Computed values

WC predicts that ScNiAl (P63/mmc) (remark: doubtful: it includes the strain energy of another functional's geometry) has a formation energy per atom of -0.58 eV/atom. HSE06 gives SrMgZrPt2 (I-4m2) a formation energy per atom of -0.87 eV/atom. MS2 gives Mg3VO4 (Cmmm) (remark: not the ground state; doubtful: it includes the strain energy of another functional's geometry) a formation energy per atom of -2.69 eV/atom. PBEsol predicts that Cu2HgO4 (I41/amd) has a formation energy per atom of -0.43 eV/atom. GAM gives SrTaO3 (Imma) a formation energy per atom of -2.38 eV/atom. r2SCAN+SOC predicts that ZrPtSSe3 (P3m1) (remark: doubtful: it includes the strain energy of another functional's geometry) has a formation energy per atom of -1.07 eV/atom. LDA predicts that KPt2As2 (I4/mmm) (remark: doubtful: it includes the strain energy of another functional's geometry) has a formation energy per atom of -0.36 eV/atom. HSE06 predicts that RbBa2TlI6 (R3) has a formation energy per atom of -1.75 eV/atom. SevenNet-0 (machine-learned potential) predicts that Sr2CaRuS6 (I4/m) has a formation energy per atom of -1.24 eV/atom. BEEF-vdW predicts that Sn4Si3Ge (Cm) (remark: doubtful: it includes the strain energy of another functional's geometry) has a formation energy per atom of 0.14 eV/atom. r2SCAN gives TiHf3 (P4/mmm) a formation energy per atom of 0.19 eV/atom. PET-OMat-S (machine-learned potential) predicts that Pb4SnSe2Te3 (R3m) has a formation energy per atom of -0.45 eV/atom.